crystal, functional, shortest bond from adsorbate C to surface Ru [Å], shortest bond from adsorbate O to surface Ru [Å], C-H bond length within the adsorbate [Å], C-C bond length within the adsorbate [Å], C-O bond length within the adsorbate [Å]
CHCO on Ru(0001), rev-vdW-DF2, 2.16, 2.20, 1.10, 1.42, 1.27